Computed values

When ordered CdS₀.₂Se₀.₈ (#82) is calculated with PBEsol+D3(BJ), the CBM effective mass is 0.06 mₑ.

When Al₂CaP₂ (#166) is calculated with vdW-DF3-opt2 (remark: doubtful: the gap is so narrow that the bands may be inverted), the CBM effective mass is 0.36 mₑ.

When BaLi₄Sb₂ (#166) is calculated with LDA, the CBM effective mass is 0.38 mₑ.

We ran HSE on Cu₂MgS₂Se₂Sn (#5) and found that its CBM effective mass is 0.17 mₑ.

When AuCu₂Se₄V (#111) is calculated with mBJ, the CBM effective mass is 1.95 mₑ.

When ordered Sc₀.₅Al₀.₅N (#166) is calculated with GGA-PBEsol, the CBM effective mass is 0.33 mₑ.

When GeS₄Se₄Si₃ (#1) is calculated with r2SCAN+D3(BJ)-ATM, the CBM effective mass is 1.12 mₑ.

When Au₂Bi₂CsK₃ (#6) is calculated with GGA-PBEsol, the CBM effective mass is 0.26 mₑ.

When Ca₂S₂Te₂Th (#65) is calculated with HLE17, the CBM effective mass is 2.88 mₑ.

We ran GGA-PBEsol on Ba₂CaSe₃ (#164) and found that its CBM effective mass is 0.39 mₑ.

We ran HSE on Al₅As₄In₂Sb₃ (#160) and found that its CBM effective mass is 0.09 mₑ.

We ran GGA-PBEsol on Pb2ZnSn3Se6 (C2/m) (remark: doubtful) and found that its CBM effective mass is 0.14 mₑ.

We ran PBEsol+D3 on Cd₆S₅Te (#8) and found that its CBM effective mass is 0.10 mₑ.

We ran HSE on LaLiOSe (#129) and found that its CBM effective mass is 0.44 mₑ.

When ZnInGaS4 (I-4) is calculated with r²SCAN, the CBM effective mass is 0.22 mₑ.

When GePtZr (#216) is calculated with PBEsol+SOC, the CBM effective mass is 1.10 mₑ.

When La2Te3 (R-3c) is calculated with r²SCAN, the CBM effective mass is 0.98 mₑ.

When HgO₆Pb₂Zn₃ (#156) is calculated with r²SCAN, the CBM effective mass is 0.19 mₑ.

We ran r²SCAN on AuAlS2 (P3m1) (remark: doubtful) and found that its CBM effective mass is 0.20 mₑ.

We ran TASK on gallium orthoarsenate (#82) and found that its CBM effective mass is 0.62 mₑ.

When calcium disulphide (#15) is calculated with HSE (remark: doubtful), the CBM effective mass is 0.33 mₑ.

We ran r²SCAN on MgSiO3 (R3c) and found that its CBM effective mass is 0.44 mₑ.

When Li2MgZnH6 (R3) is calculated with GGA-PBEsol, the CBM effective mass is 0.38 mₑ.

We ran GGA-PBEsol on Al₅Ga₂Sb₇ (#160) and found that its CBM effective mass is 0.09 mₑ.

We ran r2SCAN+D3(BJ) on As₄Br₃ISe₄ (#8) (remark: doubtful) and found that its CBM effective mass is 0.27 mₑ.

When Cd₂MgS₂Te (#156) is calculated with r²SCAN, the CBM effective mass is 0.17 mₑ.

When Ag₂FrRbTe₂ (#164) is calculated with HISS, the CBM effective mass is 0.14 mₑ.

We ran r²SCAN on Br₄ClILa₂ (#38) and found that its CBM effective mass is 1.76 mₑ.

We ran GGA-PBEsol on Mg₄S₃Se₂Sn (#44) and found that its CBM effective mass is 0.34 mₑ.

When C₆Si₅Ti (#146) is calculated with LAK, the CBM effective mass is 0.72 mₑ.

We ran r²SCAN on Cs2AuBr (Cmcm) and found that its CBM effective mass is 0.74 mₑ.

When As₂CdMgP₂Sr₄ (#6) is calculated with TASK, the CBM effective mass is 0.33 mₑ.